Within r2SCAN+D3(BJ), SrZnO₂ (P3₁21, #152) is found to have a formation energy of -2.33 eV per atom.
Within DFT-HSE06, ordered Zr₀.₂₅Ti₀.₇₅Pd₃ (P3̄m1, #164) is found to have a formation energy of -0.83 eV per atom.
Sr₂CuS₂O (Immm, #71) was studied in vdW-DF-C09, where its formation energy equals -1.90 eV per atom.
Within DFT-r2SCAN, Sc₄AgCu (P4/mmm, #123) is found to have a formation energy of -0.17 eV per atom.
Ti₄CoCu₃ (I4mm, #107) was studied in DFT-PBEsol, where its formation energy equals -0.15 eV per atom.
Within PET-OMAD-S (machine-learned potential), Sc₃Sn₄Si (P6̄, #174) is found to have a formation energy of -0.50 eV per atom.
Within DFT-HSE06, Mg2SeS5 (C2/c) (remark: doubtful: it includes the strain energy of another functional's geometry) is found to have a formation energy of -0.44 eV per atom.
YRuRhSn (F4̄3m, #216) was studied in DFT (LDA) (remark: doubtful: it includes the strain energy of another functional's geometry), where its formation energy equals -0.61 eV per atom.
Within SOGGA, Sb₃As₅Se₁₂ (Pm, #6) (remark: doubtful: it includes the strain energy of another functional's geometry) is found to have a formation energy of -0.13 eV per atom.
ordered Ta₁.₇₅Nb₁.₂₅Cr (P4̄3m, #215) was studied in LAK (remark: doubtful: it includes the strain energy of another functional's geometry), where its formation energy equals 0.26 eV per atom.
SrBe₂N₂ (I4/mcm, #140) was studied in PET-OMat-S (machine-learned potential), where its formation energy equals -1.10 eV per atom.
Rh₄Co (C2/m, #12) was studied in DFT-PBEsol, where its formation energy equals 0.04 eV per atom.
Ru₅Ir₂Ni₃ (P3m1, #156) was studied in DFT-HSE06 (remark: doubtful), where its formation energy equals -0.01 eV per atom.
Within PET-MAD-S 1.6 (machine-learned potential), Cu₃IrIn₈ (Pm3̄m, #221) is found to have a formation energy of -0.15 eV per atom.
Within DFT-r2SCAN, Pb8Se3S5 (P2/m) is found to have a formation energy of -0.67 eV per atom.
Hf₂Ag₇Au (Amm2, #38) was studied in r2SCAN+SOC (remark: doubtful: it includes the strain energy of another functional's geometry), where its formation energy equals 0.02 eV per atom.